Calculated properties

## Cd3Se2Te (P3m1, no. 156), (11-20) surface, slab thickness = 8.8 Å
PBEsol results
average nearest-neighbor distance ⟨d_NN⟩: 2.625 angstrom
slab thickness between the outermost nuclei: 7.516 angstrom
shortest interatomic distance d_min: 2.582 angstrom

## D03 TaW3, v_W[0] defect (next to 4 Ta and 4 W), 32-atom simulation cell, Ta-rich chemical potentials
PBEsol results
formation energy E_f: 3.79 eV

## Ti2Mo2CN (I-4m2, no. 119)
PBEsol results
electronic density of states near the Fermi level (within about 0.4 eV): 0.711 states/eV per atom

## ScPb2TaO6 (Amm2, no. 38)
r²SCAN results
theoretical widest DOS gap near the Fermi level E_F: 3.331 eV
theoretical energy of the lowest unoccupied state relative to the highest occupied state: 3.331 eV

## D03 Fe3Ga (Fm-3m), (110) surface, 4.0 Å film
PBEsol results
net magnetic moment μ: 1.82 μ_B/atom

## Sn2Ge5Si (P3m1), neutral Sn vacancy (next to 4 Ge), 32-atom cell
PBE results
theoretical energy of the lowest unoccupied state relative to the highest occupied state: 0.000 eV

## NiAl2 (Immm, no. 71), (001) surface, slab thickness = 8.0 Å
PBEsol results
remark: doubtful: it includes the strain energy of another functional's geometry
γ_surf: 1.79 J m-2

## Mg5S3Te2 (I-4m2, no. 119), (100) surface, slab thickness = 8.6 Å
PBEsol results
γ_surf: 0.52 J m-2

## A-type Y2O3 (P-3m1), neutral Y vacancy, under +1% of biaxial strain in the (0001) plane, 30-atom cell
PBE results
total spin moment per cell: 2.997 μ_B
maximum spin magnetic moment on a single atom: 0.291 μ_B

## Mo2SeTe3 (P21/m, no. 11), v_Se[0] defect, relative to the pure elements, supercell of 24 atoms
vdW-DF2 results
remark: doubtful: it includes the strain energy of another functional's geometry
formation energy E_f: 2.20 eV

## WNi (P4/mmm), (101) surface, 10.8 Å film
LDA results
electronic density of states near the Fermi level (within about 0.2 eV): 0.812 states/eV per atom

## FeNiB2 (Pmn21, no. 31)
RPBE results
remark: doubtful
electronic density of states near the Fermi level (within about 0.2 eV): 0.291 states/eV per atom

## Au3AgIn (P3m1, no. 156), v_Au[0] defect (next to 2 Ag, 6 Au and 3 In), simulation box of 30 atoms
PBE results
remark: doubtful
electronic density of states near the Fermi level (within about 0.4 eV): 0.385 states/eV per atom

## SnBiSbS4, neutral Sn vacancy in a sheet, 28-atom cell
PBEsol results
geometric thickness (center to center of the outermost atoms): 9.568 angstrom
mean radial displacement of the defect's first coordination shell (positive outward): -0.004 angstrom
maximum host-atom displacement: 0.252 angstrom

## tetragonal CsAuCl3 perovskite (I4/mmm, no. 139)
PBE0@PBE results
remark: doubtful: the step to a band edge, which was taken from another method's bands, may not hold here
theoretical band-gap energy: 1.42 eV

## HfSnSe4 (P2/m, no. 10), sheet, layer count 2
r²SCAN+D3(BJ) results
electronic density of states near the Fermi level (within about 0.2 eV): 0.168 states/eV per atom

## SrPdCdGa2 (P4/nmm, no. 129), (110) surface, slab thickness = 8.8 Å
PBE+rVV10L results
E_vac − E_F: 3.59 eV

## NbWSe2Te2 (P-6m2, no. 187), v_Se[0] defect, relative to the pure elements, supercell of 24 atoms
rVV10 results
formation energy E_f: 3.53 eV

## MnPtAs (F-43m), (110) surface, 10.5 Å film
PBE results
E_vac − E_F: 4.57 eV

## 3R-MoSSe (R3m, no. 160), sheet, layer count 3
LDA results
hole effective mass (harmonic mean over directions): 0.942 m_e

## Ti2NbMoSi8 (C222, no. 21)
r²SCAN results
remark: doubtful: it includes the strain energy of another functional's geometry
formation energy referenced to the F222 phases of TiMoSi4 and TiNbSi4: 3.484 meV per atom

## GaAlO3 (R3c, no. 161), Al_Ga[0] defect, relative to the pure elements, supercell of 40 atoms
PBEsol results
formation energy E_f: -2.91 eV

## CdZnTe2 (R3m, no. 160), (11-20) surface, slab thickness = 6.8 Å
PBE results
theoretical minimum direct band gap: 1.562 eV

## Cd5S2SeTe2 (Cm), neutral S interstitial, 30-atom cell, from the pure elements
MACE-MPA-0+D3(BJ) (machine-learned potential) results
formation energy E_f: 0.83 eV